First-principles data

| crystal | symmetry | system | method | remark | result |
|---|---|---|---|---|---|
| surface-hydroxylated α-Al₂O₃(0001) with bridge-bonded OH at an areal density of 15.3 nm⁻² | - | band of the bend of CH bonded to two C and Hf (the 5th highest in wavenumber of 8 such; 2 modes per cell) at the reacting site after the step O-H* + Hf(MeCp)2Me(OMe) → O-Hf(MeCp)2(OMe)* + CH4, in-plane cell area of 1.4 nm² | PBEsol | not checked against measurements; the product may have lower forms; rough, from few k-points | sum of the two in-plane components of the infrared intensity per cell 12 km/mol |
| Si0.5Ge0.5(100)-(2×1), with one H on each dimer atom | - | etch step (*Si)2Ge(OH)2 + H2O(g) → (*Si)Ge(OH)3 + *SiH (H2O breaking the Ge-Si back bond; once the site has reacted with 1 H2O), at the Ge that starts bonded to O at 1.79, O at 1.80, Si at 2.40 and Si at 2.41 Å, whose 2.41 Å bond breaks, 1.22 nm² cell | r2SCAN+rVV10 | one random arrangement of the alloy | ZPE correction to the activation energy from the adsorbed state -0.05 eV; ZPE(TS) − ZPE(separated reactants) 0.06 eV; zero-point energy term in the adsorption energy of the pre-reaction complex 0.11 eV; ZPE correction to the reaction energy (separated reactants → product) 0.01 eV |
| bond-breaking step that turns adsorbed CH₂C into adsorbed CHC plus hydrogen adatom on Al/Ir-terminated IrAl(110) | - | - | RPBE//rev-vdW-DF2 | not checked against measurements | surface reaction energy ΔE, each adsorbate in its own cell 0.10 eV |
| wurtzite GaN | P63mc | interstitial Rh, net spin 0 μB at charge +3 and 1 μB at charge +2 | r2SCAN | such values missed their lab check | relaxation energy in charge state +3, from the equilibrium geometry of charge state +2 0.73 eV; Huang–Rhys S of the final charge state +3 after a vertical transition at the geometry of charge state +2 19; energy of the effective phonon mode at charge +3, 1D configuration coordinate for the +3/+2 transition 34 meV; relaxation energy in charge state +2, from the equilibrium geometry of charge state +3 0.73 eV; Huang–Rhys S of the final charge state +2 after a vertical transition at the geometry of charge state +3 20; energy of the effective phonon mode at charge +2, 1D configuration coordinate for the +3/+2 transition 33 meV |
| underdense amorphous InGaZnO₄ of density 4.75 g/cm³ | - | O atom (bonded to 1 In and 2 Zn at 1.91 to 2.08 Å), no defects, quench #8 | r2SCAN with semicore states | such values missed their lab check; a learned potential made the glass | nuclear quadrupole coupling constant C_Q of ¹⁷O 6.04 MHz |
| Si(100)-(2×1), with one OH and one H on each dimer, and every OH on the same side of the row | - | O atom (in C5H8O2; bonded to C, and to Si of the surface; accepting an H bond from O) of reacted acetylacetone (enol) (inserted into a surface Si-Si bond), coverage 0.85 per nm² | HSE06 ΔSCF on r2SCAN+rVV10 geometries | other products may be lower | O 1s core ionization energy (relative to the vacuum level of the surface with no adsorbate, calibrated using one experimental peak) 536.31 eV |
| interstitial O at the coincidence interface of Al-terminated θ-CuAl2(001) with two sheets of graphene | - | 1.08 nm² per solute atom, 3:20 coincidence of surface unit cells, 15° in-plane rotation, strain in graphene of 3.5% and -0.4% | r2SCAN+rVV10 | the same calculation in r2SCAN missed its lab check; an idealized interface, with no sites tried inside the graphene | Rice-Wang ΔW_sep per solute, solute retained on the cleaved CuAl₂ surface (< 0 embrittling) -0.06 eV; change in Griffith work of interfacial separation due to the solute, per unit area, solute on the CuAl₂ free surface after cleavage -0.01 J/m² |
| hydroxylated m-ZrO₂(1̄11), bridging OH coverage 4.5 nm⁻² | - | reaction [C4H9S]* + MoO2Cl2 → Cl* + [C4H9S]MoO2Cl at a full inhibitor layer of butanethiol (bound by BuSH + OH* → C4H9S* + H2O; 3.0 per nm²), less one molecule per cell,, 1.33 nm² supercell, gas pressure 10 Pa | transition-state theory on rev-vdW-DF2//r2SCAN+rVV10 | not checked against measurements; no saddle was found; the products lie above the transition state; with estimated vibrations | log10 of the fraction of impinging molecules that react at 400 °C -0.1 |
| the gas-phase dissociative ionization e⁻ + GeMe3(CH2tBu) → GeMe2(CH2tBu)⁺ + CH3 + 2 e⁻ | - | - | PBE0-D3(BJ)//ωB97X-D3(BJ) | not checked against measurements | thermodynamic energy threshold E_thr at 0 K 9.28 eV |
| tetragonal (P42/nmc) Hf0.5Zr0.5O2 with Zn on 3.12% of the cation sites and compensating vacancies on 1.56% of the O sites | - | stress-free, one quasi-random Zr16Hf15ZnO63 cell | PBEsol | not checked against measurements | ε_∞ (mean) 5.33 |
| α-cristobalite SiO₂(101) slab with single (Q3) silanols at a coverage of 4.9 nm⁻² | - | Hf atom (in C2H5Cl2HfO2; bonded to 2 O and 2 Cl, and to 2 O of the surface) of the adsorbed product of the step O-HfCl3* + glycol → O-HfCl2(OCH2CH2OH)* + HCl (earlier: HfCl4 binds at O-H and loses Cl as HCl), surface coverage 0.61 nm⁻² | r2SCAN+rVV10 | the product may have lower forms | vertical distance above the highest heavy atom of the adsorbate-free surface 1.3 Å |
| gaseous GeH2F2 | - | name: difluorogermane | binary-encounter-Bethe (BEB) theory on Hartree-Fock orbitals with an ωB97M-V threshold | - | peak value of the total electron ionisation cross-section Q_ion 5.19 Å² |